Simulation summary

orthorhombic RbInBr₂ in Pmmn was studied in r2SCAN+rVV10, where its formation energy from the elements equals -1.32 eV per atom.